Calculations on a surface W atom (bonded to 2 H, O and 10 W; 1.2 Å below the adsorbate-free surface's top heavy atom) beside the adsorbed product of the step H2 → H* + H* (H2 dissociates at a bond to H) on p(2×1)-O/W(110) (0.5 ML, threefold hollow) (surface coverage 0.88 nm⁻²) with r2SCAN on r2SCAN+rVV10 geometries (remark: the product may have lower forms) yield a ground-state QTAIM charge of W of 0.65 e and a net Bader charge of the core-ionized tungsten atom, core-hole charge included of 0.09 e. With r2SCAN, we obtain for the W–C complex (W_Hf–C_O) in HfZrO4 in No. 7 (polar orthorhombic phase, Hf and Zr in alternate (001) planes, charge -2, on the O site with 2 Hf at 2.13 to 2.25 Å and 2 Zr at 2.13 to 2.26 Å, atom: W with 1 C at 1.87 Å and 5 O at 2.10 to 2.21 Å, part of the defect) a W Bader charge q (ground state) of 2.01 e. Calculations on a W atom (in Cl3W; bonded to 3 Cl, and to 3 O of the surface) of the adsorbed product of the step O-H* + O-WCl4* → (O)2WCl3* + HCl (earlier: WCl5 binds at O-H and loses Cl as HCl) on hydroxylated α-Al2O3(0001) (15.3 bridging OH/nm²) (surface coverage 0.73 nm⁻²) with r2SCAN on r2SCAN+rVV10 geometries (remark: the product may have lower forms; less sure, as electrons probably drifted into a level that the hole pulls down) yield a net Bader charge of the core-ionized tungsten atom, core-hole charge included of 2.34 e, an on-site spin magnetic moment μ_s of W (XPS final state, with core hole) of 0.76 Bohr magnetons and an extra electrons in the adsorbate's Bader volumes with the core hole relative to the ground state (overestimate of charge transfer) of 0.64. With r2SCAN, we obtain for the Ta–N complex (Ta_W–N_S) in 2H-WS2 in No. 194 (2H polytype, at the measured lattice, charge 0, atom: W with 1 N at 2.00 Å and 5 S at 2.40 to 2.43 Å, 2.0 Å from the defect) a W Bader charge q (ground state) of 1.53 e and a change in W Bader charge relative to the perfect crystal of 0.15 e.